crystal; space group; case; functional; result
ordered Cd0.2Zn0.8S0.8Se0.2; R3m, no. 160; under uniaxial strain of -1.2% in the [11-20] direction; MACE-MPA-0 (machine-learned potential); cell volume per atom 22.0 Å3/atom
KSc3VP4; P-43m, no. 215; -; GGA-PBEsol; cell volume per atom 26.5 Å3/atom
ordered Ga0.5Al0.5P0.75As0.25; R3m, no. 160; -; GGA-PBEsol; formation energy from the elements -0.46 eV atom⁻¹
ordered AgIn0.5Ga0.5S2; I-4, no. 82; -; PET-MAD-S 1.6+D3(BJ) (machine-learned potential); cell volume per atom 22.6 Å3/atom
Nb4CN2; I4/mmm, no. 139; -; SevenNet-0 (machine-learned potential); "polycrystalline shear modulus in the Voigt-Reuss-Hill approximation 78.41 GPa; isotropic Young's modulus in the Voigt–Reuss–Hill (VRH) scheme 211.3 GPa; elastic constant C11 443.7 GPa; elastic constant C12 108.5 GPa; elastic constant C13 155.8 GPa; elastic constant C33 351.5 GPa"
Ge3Ta5C5Sn3; P3m1, no. 156; pressure: 2 GPa; LDA; electronic DOS in a window of about ±0.4 eV centered on the Fermi energy 0.540 states/eV per atom
ordered Hf0.25Ti0.75Si2; Amm2, no. 38; -1% (100) biaxial strain; LDA; electronic DOS in a window of about ±0.4 eV centered on the Fermi energy 0.273 states/eV per atom
Sm2Co15Zn2; R-3m, no. 166; -; GGA-PBE; formation energy from the elements -0.07 eV atom⁻¹
SnPtSe4; P-3m1, no. 164; -0.75% (0001) biaxial strain; vdW-DF-cx; cell volume per atom 23.3 Å3/atom
PbZnSe2; R-3m, no. 166; -; PET-MAD-S 1.6 (machine-learned potential); cell volume per atom 23.7 Å3/atom
ordered Mg0.5Zn0.5O; R3m, no. 160; +1.2% (0001) biaxial strain; r²SCAN; electron effective mass 0.27 m₀
SnWO5; Pmm2, no. 25; pressure: 8 GPa; GGA-PBEsol; electronic DOS in a window of about ±0.4 eV centered on the Fermi energy 0.128 states/eV per atom